Computed values

a single Cr adatom on bare AlN(10-10) / transition-state theory on rev-vdW-DF2 with r²SCAN+rVV10's prefactor (remark: the same calculation in r2SCAN+rVV10 missed its lab check on barriers; assumes that the spin changes freely along the path; the prefactor is assumed, and may be tenfold off) / rate per path of hopping in the easiest direction (25 °C) 3.3e+09 s⁻¹ / rate per path of hopping in the easiest direction (100 °C) 1.6e+10 s⁻¹ / rate per path of hopping in the easiest direction (250 °C) 1e+11 s⁻¹ / rate per path of hopping in the easiest direction (400 °C) 2.7e+11 s⁻¹
single W adatom on Ru(0001) with Ge in a quarter of its top layer / transition-state theory on r²SCAN+rVV10 (remark: not checked against measurements; the slab's magnetism may be an artefact; the added element's arrangement is assumed; the prefactor is assumed, and may be tenfold off) / rate per path of hopping in the easiest direction (25 °C) 0.32 s⁻¹ / rate per path of hopping in the easiest direction (100 °C) 190 s⁻¹ / rate per path of hopping in the easiest direction (250 °C) 290000 s⁻¹ / rate per path of hopping in the easiest direction (400 °C) 1.8e+07 s⁻¹
single W adatom on Cu(111) with Pd in a quarter of its top layer / transition-state theory on RPBE with r²SCAN+rVV10's prefactor (remark: not checked against measurements; the added element's arrangement is assumed) / rate per path of hopping in the easiest direction (25 °C) 2.2e+10 s⁻¹ / rate per path of hopping in the easiest direction (100 °C) 5e+10 s⁻¹
platinum adatom on gold (100) / transition-state theory on r²SCAN+rVV10 (remark: this method missed its lab check on barriers) / rate per path of hopping in the easiest direction (25 °C) 9.4e-10 s⁻¹ / rate per path of hopping in the easiest direction (100 °C) 1.9e-05 s⁻¹ / rate per path of hopping in the easiest direction (250 °C) 1.5 s⁻¹ / rate per path of hopping in the easiest direction (400 °C) 800 s⁻¹
hydrogen adatom on osmium (0001) / transition-state theory on RPBE with r²SCAN+rVV10's prefactor (remark: the same calculation in r2SCAN+rVV10 missed its lab check on barriers; only a scale, as the barrier is under 3 kT) / rate per path of hopping in the easiest direction (250 °C) 1.7e+12 s⁻¹ / rate per path of hopping in the easiest direction (400 °C) 2.9e+12 s⁻¹
single W adatom on Ta(110) with Mo in a quarter of its top layer / transition-state theory on r²SCAN+rVV10 (remark: not checked against measurements; the added element's arrangement is assumed) / rate per path of hopping in the easiest direction (25 °C) 7e-11 s⁻¹ / rate per path of hopping in the easiest direction (100 °C) 2.3e-06 s⁻¹ / rate per path of hopping in the easiest direction (250 °C) 0.34 s⁻¹ / rate per path of hopping in the easiest direction (400 °C) 240 s⁻¹
one aluminum atom adsorbed on a 1T-phase ZrS<sub>2</sub> monolayer / transition-state theory on rev-vdW-DF2 with r²SCAN+rVV10's prefactor (remark: the same calculation in r2SCAN+rVV10 missed its lab check on barriers) / rate per path of hopping in the easiest direction (25 °C) 2.8e+09 s⁻¹ / rate per path of hopping in the easiest direction (100 °C) 1.2e+10 s⁻¹ / rate per path of hopping in the easiest direction (250 °C) 6.3e+10 s⁻¹ / rate per path of hopping in the easiest direction (400 °C) 1.6e+11 s⁻¹
one ruthenium atom adsorbed on a 1T-phase HfSe<sub>2</sub> monolayer / transition-state theory on r²SCAN+rVV10 (remark: this method missed its lab check on barriers; the search for paths was incomplete; assumes that the spin changes freely along the path; the prefactor is assumed, and may be tenfold off) / rate per path of hopping in the easiest direction (25 °C) 0.00059 s⁻¹ / rate per path of hopping in the easiest direction (100 °C) 1.2 s⁻¹ / rate per path of hopping in the easiest direction (250 °C) 8000 s⁻¹ / rate per path of hopping in the easiest direction (400 °C) 1.1e+06 s⁻¹
yttrium adatom on palladium (111) / transition-state theory on RPBE with PBEsol's prefactor (remark: the same calculation in r2SCAN+rVV10 missed its lab check on barriers; the slab's magnetism may be an artefact) / rate per path of hopping in the easiest direction (25 °C) 5.3e+10 s⁻¹
isolated Mo atom on Rh(111) precovered with 1/4 monolayer of N / transition-state theory on r²SCAN+rVV10 with PBEsol's prefactor (remark: not checked against measurements; the slab's magnetism may be an artefact; the added element's arrangement is assumed) / rate per path of hopping in the easiest direction (25 °C) 2.1e-05 s⁻¹ / rate per path of hopping in the easiest direction (100 °C) 0.068 s⁻¹ / rate per path of hopping in the easiest direction (250 °C) 700 s⁻¹ / rate per path of hopping in the easiest direction (400 °C) 120000 s⁻¹
a single Co adatom on two layers of pseudomorphic Rh on Ir(111) / transition-state theory on r²SCAN+rVV10 with PBEsol's prefactor (remark: not checked against measurements; the program warned about an electronic state; the slab's magnetism may be an artefact; the added element's arrangement is assumed) / rate per path of hopping in the easiest direction (25 °C) 3e+09 s⁻¹ / rate per path of hopping in the easiest direction (100 °C) 1.2e+10 s⁻¹ / rate per path of hopping in the easiest direction (250 °C) 6.2e+10 s⁻¹ / rate per path of hopping in the easiest direction (400 °C) 1.5e+11 s⁻¹
single adatom of H on a one-layer-thick MoSe<sub>2</sub> sheet / transition-state theory on rev-vdW-DF2 with r²SCAN+rVV10's prefactor (remark: the same calculation in r2SCAN+rVV10 missed its lab check on barriers) / rate per path of hopping in the easiest direction (25 °C) 4.3e-05 s⁻¹ / rate per path of hopping in the easiest direction (100 °C) 0.15 s⁻¹ / rate per path of hopping in the easiest direction (250 °C) 1700 s⁻¹ / rate per path of hopping in the easiest direction (400 °C) 310000 s⁻¹
individual Ir adatom on Ag(111) at +3% (tensile) in-plane biaxial strain / transition-state theory on PBEsol with r²SCAN+rVV10's prefactor (remark: not checked against measurements; functionals disagree on its spin; only a scale, as the barrier is under 3 kT) / rate per path of hopping in the easiest direction (25 °C) 1.1e+11 s⁻¹ / rate per path of hopping in the easiest direction (100 °C) 1.8e+11 s⁻¹ / rate per path of hopping in the easiest direction (250 °C) 3.5e+11 s⁻¹ / rate per path of hopping in the easiest direction (400 °C) 5e+11 s⁻¹
a single Mo adatom on monolayer WS2 under 1.5% of biaxial tension / transition-state theory on r²SCAN+rVV10 (remark: this method missed its lab check on barriers; the adatom is metastable, as it's lower once it enters or rearranges the surface; functionals disagree on its spin; only a scale, as the barrier is under 3 kT) / rate per path of hopping in the easiest direction (250 °C) 2.2e+11 s⁻¹ / rate per path of hopping in the easiest direction (400 °C) 3.6e+11 s⁻¹
tin adatom on nickel (111) / transition-state theory on RPBE (remark: the same calculation in r2SCAN+rVV10 missed its lab check on barriers; only a scale, as the barrier is under 3 kT) / rate per path of hopping in the easiest direction (25 °C) 1.4e+11 s⁻¹ / rate per path of hopping in the easiest direction (100 °C) 2.2e+11 s⁻¹ / rate per path of hopping in the easiest direction (250 °C) 3.5e+11 s⁻¹ / rate per path of hopping in the easiest direction (400 °C) 4.5e+11 s⁻¹
a single Mn adatom on monolayer h-BN under 1.5% of biaxial tension / transition-state theory on rev-vdW-DF2 (remark: the same calculation in r2SCAN+rVV10 missed its lab check on barriers; a barrier under about 0.01 eV isn't resolved; a closer site of lower spin may have been missed; the prefactor is assumed, and may be tenfold off; only a scale, as the barrier is under 3 kT) / rate per path of hopping in the easiest direction (25 °C) 6e+12 s⁻¹ / rate per path of hopping in the easiest direction (100 °C) 7.5e+12 s⁻¹ / rate per path of hopping in the easiest direction (250 °C) 1.1e+13 s⁻¹ / rate per path of hopping in the easiest direction (400 °C) 1.4e+13 s⁻¹